At the r²SCAN level, the Fe-Ni-Ir compound FeNi$_4$Ir$_2$ (C2/m) shows a V/N of 12.0 Å³ per atom.